ZnInGaO4 [R3m], Cr on In's site, ordered model, neutral, 3 unpaired electrons, 1e20 defects/cm³ | r2SCAN + T-matrix and Boltzmann transport (remark: this method missed its lab check; leaves out scattering by the defect's spin or reorientation; the real, disordered material conducts heat much less well) | average phonon-defect scattering rate at 0.5 THz: 0.0067 ns⁻¹ | average phonon-defect scattering rate at 1 THz: 0.10 ns⁻¹ | average phonon-defect scattering rate at 1.5 THz: 0.57 ns⁻¹ | average phonon-defect scattering rate at 2 THz: 1.5 ns⁻¹ | average phonon-defect scattering rate at 3 THz: 21 ns⁻¹ | average phonon-defect scattering rate at 4 THz: 31 ns⁻¹